Simulation summary

Compound; Space group; System; Method; Result
Ti2AlC; P63/mmc; Fe migration by the interstitial mechanism; optB86b-vdW on r2SCAN geometries; magnetic moment of Fe (in the lowest state) 1.26 μB
TaSi2; P6_222, No. 180; iron diffusion by exchange with a vacancy, substituting for Ta, as a complex with a vacant Ta site; optB86b-vdW on r2SCAN geometries; magnetic moment of Fe (in the lowest state) 0 μB
MoN; Pnma, No. 62; iron diffusing interstitially, lattice constants b < c < a; PBEsol on r2SCAN geometries; magnetic moment of Fe (at the transition state) 0.17 μB
Hf; P6_3/mmc, No. 194; iron diffusion by exchange with a vacancy, substituting for Hf, as a complex with a vacant Hf site; r²SCAN; "magnetic moment of Fe (at the transition state) 2.84 μB; relaxation volume (at the transition state) -15.0 Å³; shortest Fe-Hf distance (at the transition state) 2.60 Å"
TiC; Fm-3m, No. 225; iron diffusion by exchange with a vacancy, substituting for C, as a complex with a vacant C site; optB86b-vdW on r2SCAN geometries; magnetic moment of Fe (in the lowest state) 0.25 μB